crystal  case  theory  remark  result
F-43m BAs with [S_As] = 1.1×10²¹ cm⁻³ (3.12% of As sites)  periodic dopants in charge state q = 0, undoped lattice parameters from r2SCAN, w/o SOC  TASK on r2SCAN geometries  not checked against measurements  Fermi level relative to the conduction band minimum 0.293 eV
Cl_O-doped rutile-type GeO2 (P42/mnm) at 1.04% O-site occupancy (7.5×10^20 cm^-3)  periodic dopants in charge state q = 0, undoped lattice parameters from r2SCAN, w/o SOC  r²SCAN  not checked against measurements  height of the Fermi level above the conduction band bottom in the undoped crystal with the same free-electron density and a uniform neutralising background 0.897 eV